Computed values

[ωB97M-V//ωB97X-D3(BJ)] the gas-phase dissociation Te(OH)(OEt)⁻ → Te(OEt) + OH⁻ (remark: not checked against measurements): D(0 K) = 2.21 eV
[ωB97M-V//ωB97X-D3(BJ)] reaction GaO(OH)⁺(g) → GaO⁺(g) + OH(g) (remark: not checked against measurements; unsure, as CCSD(T) disagrees): D(0 K) = 3.61 eV
[ωB97M-V//ωB97X-D3(BJ)] the gas-phase dissociation SnI3⁻ → SnI2⁻ + I (remark: not checked against measurements): D(0 K) = 2.93 eV
[ωB97M-V//ωB97X-D3(BJ)] reaction MoO2Cl2(AsH3)⁺(g) → MoO2Cl2⁺(g) + AsH3(g) (remark: not checked against measurements): D(0 K) = 2.64 eV
[ωB97M-V//ωB97X-D3(BJ)] the gas-phase dissociation Si(NMe2)(OH)⁺ → Si(NMe2) + OH⁺ (remark: not checked against measurements): D(0 K) = 9.87 eV
[ωB97M-V//ωB97X-D3(BJ)] the gas-phase dissociation Ru(allyl)Cl(CO)2⁻ → RuCl(CO)2 + allyl⁻ (remark: not checked against measurements): D(0 K) = 3.74 eV
[ωB97M-V//ωB97X-D3(BJ)] unimolecular decomposition FeBr2(CO)2⁻ → Br + FeBr(CO)2⁻ in vacuum (remark: not checked against measurements; spin-contaminated): D(0 K) = 3.47 eV
[ωB97M-V//ωB97X-D3(BJ)] gas-phase dissociation MoCl(OMe)⁺ → Mo(OMe) + Cl⁺ (remark: not checked against measurements): D(0 K) = 9.88 eV
[ωB97M-V//ωB97X-D3(BJ)] neutral loss of CFI2 from rearranged gaseous CHFI2⁺ yielding H⁺ (remark: not checked against measurements): D(0 K) = 8.18 eV
[ωB97M-V//ωB97X-D3(BJ)] dissociation of ZrOBr2⁻ into ZrOBr and Br⁻ in the gas phase (remark: not checked against measurements): D(0 K) = 3.29 eV
[ωB97M-V//ωB97X-D3(BJ)] gas-phase dissociation ZnEt(nBu)⁺ → ZnEt⁺ + nBu (remark: not checked against measurements): D(0 K) = 1.78 eV
[ωB97M-V//ωB97X-D3(BJ)] gas-phase unimolecular decomposition of the CF3COOH cation to CF2C(O)OH + F⁺, parent molecule: trifluoroacetic acid (remark: not checked against measurements): D(0 K) = 11.05 eV
[ωB97M-V//ωB97X-D3(BJ)] gas-phase dissociation PMe2(NHMe)⁺ → PMe(NHMe) + CH3⁺ (remark: not checked against measurements): D(0 K) = 5.36 eV
[ωB97M-V//ωB97X-D3(BJ)] gas-phase dissociation SnCpMe3⁺ → SnCpMe2⁺ + CH3 (remark: not checked against measurements): D(0 K) = 1.38 eV
[ωB97M-V//ωB97X-D3(BJ)] the gas-phase dissociation Ir(C5Me5)(cod)⁺ → Ir(C5Me5) + cod⁺, cod: 1,5-cyclooctadiene (remark: not checked against measurements; a ground state's spin is unsure): D(0 K) = 7.53 eV
[ωB97M-V//ωB97X-D3(BJ)] the gas-phase dissociation ZnEt(nPr)⁺ → Zn(nPr) + C2H5⁺ (remark: not checked against measurements): D(0 K) = 2.68 eV